Calculated properties

## interstitial iron within the layer of free-standing single-layer 2H-MoTe2
HSE06 results
remark: such sites, shapes and spins missed their lab check
Bader charge of the Fe atom (charge -2): 0.50 e

## zinc-blende AlP (space group F-43m), interstitial Fe
r2SCAN results
Bader charge of the Fe atom (defect charge +2): 0.71 e
Bader charge of the Fe atom (defect charge +1): 0.49 e
Bader charge of the Fe atom (defect charge 0): 0.19 e